Calculated properties

Zn8Au3La3 (P-1), neutral zinc-on-lanthanum antisite defect (17-fold site), 28-atom host supercell; r2SCAN meta-GGA; density of states within about 0.4 eV of the Fermi level 0.453 states/eV per atom
Zn5Ni3La2 (P-4m2); HSE06 hybrid DFT; density of states within about 0.4 eV of the Fermi level 0.442 states/eV per atom
Cu2La4O (I4/mmm), neutral lanthanum monovacancy (next to 1 Cu and 1 O), 35-atom host supercell; HSE03; density of states within about 0.4 eV of the Fermi level 0.739 states/eV per atom
AuAs2OF11 (P1), two dopants in close proximity; HSE06+D3(BJ); density of states within about 0.4 eV of the Fermi level 0.000 states/eV per atom